Computed values

H-capped Si$_{0.5}$Ge$_{0.5}$(100)-(2×1) surface (one H per dimer atom) in which 6.5 H per nm² have been exchanged for Cl, recoil ejection of SiCl from the surface, individual trajectory after a 7.543 eV surface-normal kick toward the vacuum on SiCl as a whole, linked to the slab by 3 Si–Ge bonds, its Si located 2.03 Å below the uppermost atom, 1.22 nm² cell at 0 K
functional: r2SCAN molecular dynamics
spin magnetic moment within the atom-centered spheres of the SiCl at 12.48 fs into the trajectory: 0.00 Bohr magnetons
spin magnetic moment within the atom-centered spheres of the SiCl at 24.47 fs into the trajectory: 0.00 Bohr magnetons
spin magnetic moment within the atom-centered spheres of the SiCl at 38.27 fs into the trajectory: 0.21 Bohr magnetons
spin magnetic moment within the atom-centered spheres of the SiCl at 59.07 fs into the trajectory: 0.11 Bohr magnetons
spin magnetic moment within the atom-centered spheres of the SiCl at 79.01 fs into the trajectory: 0.08 Bohr magnetons
spin magnetic moment within the atom-centered spheres of the SiCl at 101.24 fs into the trajectory: 0.13 Bohr magnetons